DFT results

With r2SCAN meta-GGA, we obtain for Rb3Sc2AlF12 (P31) a magnetization M of 0.00 μB per atom.
Calculations on Be3AlN3 (P-31m) with r2SCAN meta-GGA yield a magnetization M of 0.00 μB per atom.
With r2SCAN+rVV10, we obtain for SF6 (P-3m1) a magnetization M of 0.00 μB per atom.
With r2SCAN meta-GGA, we obtain for Ni2RuRe3O11F (Pmma) a magnetization M of 0.11 μB per atom.